At the HSE06 level, AgPbO2Cl (#63) shows a volume of 19.5 Å³/atom.